Computed values

We ran r²SCAN on BiAuCs2 (Cmcm) and found that its formation energy is -0.55 eV atom⁻¹. We ran r²SCAN on Sr4SbBiO (I4mm) and found that its formation energy is -1.77 eV atom⁻¹. When CuAu-ordered AlCuSe2 is calculated with HSE (remark: doubtful: it includes the strain energy of another functional's geometry), the formation energy is -0.80 eV atom⁻¹. We ran r²SCAN on Rb2AuAs (Cmcm) and found that its formation energy is -0.61 eV atom⁻¹. When Zn2HgMgTeSe3 (Cm) is calculated with HSE, the formation energy is -0.79 eV atom⁻¹. When ZnHgGe2O6 (R3) is calculated with GGA-PBEsol, the formation energy is -1.30 eV atom⁻¹. We ran r²SCAN on Y2Ag2ZnHgGa4 (C222) and found that its formation energy is -0.44 eV atom⁻¹. We ran MACE-MPA-0 (machine-learned potential) on Ag3Rh3Mo2 (Amm2) and found that its formation energy is 0.28 eV atom⁻¹. We ran HSE on SnMg (Pm-3m) (remark: doubtful: it includes the strain energy of another functional's geometry) and found that its formation energy is -0.05 eV atom⁻¹. When B3AlN3As (Pm) is calculated with MACE-MPA-0 (machine-learned potential) (remark: doubtful: it relaxed to a cell whose proportions differ from the given one's by over 8%), the formation energy is -0.59 eV atom⁻¹. When YCoIn2 (Cmcm) is calculated with GGA-PBEsol, the formation energy is -0.35 eV atom⁻¹. We ran PET-OMAD-S (machine-learned potential) on CaPtAl3 (I4mm) and found that its formation energy is -0.67 eV atom⁻¹. When ZrAuCu4 (F-43m) is calculated with GGA-PBEsol, the formation energy is -0.30 eV atom⁻¹. When Cu3FeSi6N6 (P-31m) is calculated with r2SCAN-L, the formation energy is 0.64 eV atom⁻¹. We ran r²SCAN on Ga2NbMg (P4/mmm) and found that its formation energy is -0.21 eV atom⁻¹. We ran r2SCAN+SOC on ordered Hg0.25Mg0.75Se (Amm2) (remark: doubtful: it includes the strain energy of another functional's geometry) and found that its formation energy is -1.16 eV atom⁻¹.